{"compound": "clean Ru(0001) surface after addition of 1.3 O/nm²", "system": "recoil ejection of Ru from the surface, one trajectory following a 9.393 eV push of Ru directly away from the surface along its normal, 9 Ru-Ru and 1 Ru-O bonds holding it, 1.09 Å beneath the uppermost atom, 0.76 nm² cell at 0 K", "method": "r2SCAN molecular dynamics", "m(Ru) within the atomic spheres at t = 13.97 fs [μ_B]": 0.00, "m(Ru) within the atomic spheres at t = 25.96 fs [μ_B]": 2.12, "m(Ru) within the atomic spheres at t = 41.66 fs [μ_B]": 2.73, "m(Ru) within the atomic spheres at t = 59.2 fs [μ_B]": 2.93, "m(Ru) within the atomic spheres at t = 77.2 fs [μ_B]": 3.01, "m(Ru) within the atomic spheres at t = 101.2 fs [μ_B]": 3.04}